{"compound": "monoclinic HgN2", "space_group": "#12", "method": "DFT-r2SCAN", "remark": "without LO-TO splitting", "ω_max(Γ) [1/cm]": 2402}